scheelite-type CaMoO4 (space group I41/a), +4.5% shear strain between [110] and [001] | vdW-DF2 | CBM effective mass: 2.64 m_e
CH7N7O4 (space group Pc), at 2 GPa | LAK | CBM effective mass: 4.05 m_e
W2TiS5Te (space group Cm) | r²SCAN+D3(BJ) (remark: doubtful: the gap is so narrow that the bands may be inverted) | CBM effective mass: 1.77 m_e
MgZn4S3Se2 (space group R3m) | LAK | CBM effective mass: 0.20 m_e
KAlSe2 (space group I4/mcm) | optPBE-vdW | CBM effective mass: 0.23 m_e
Rb3TlNa2Li2Te4 (space group Fmm2) | r²SCAN (remark: doubtful) | CBM effective mass: 0.56 m_e
Ca2SnSiP4 (space group I-4) | PBEsol | CBM effective mass: 0.63 m_e
SiS2 (space group C2221) | r²SCAN | CBM effective mass: 0.96 m_e
C5N4 (space group R3c) | r²SCAN+D3(BJ) (remark: doubtful) | CBM effective mass: 2.24 m_e
α-MoTe2, -0.75% biaxial strain in the (11-20) plane | HSE06 (remark: doubtful) | CBM effective mass: 0.47 m_e
C10H10Br6IN2P (space group C2/m) | LDA | CBM effective mass: 0.71 m_e
UAs2O6 (space group P-3m1) | PBEsol (remark: doubtful) | CBM effective mass: 3.44 m_e
ZnPb4S4Se (space group P1) | r²SCAN (remark: doubtful) | CBM effective mass: 0.27 m_e
Sc2InB2N5 (space group P-1) | PBEsol (remark: doubtful) | CBM effective mass: 0.60 m_e
KInCl3 (space group R-3) | LDA | CBM effective mass: 0.56 m_e
scheelite SrWO4, +4.5% shear strain between [001] and [100] | rMGGAC | CBM effective mass: 3.35 m_e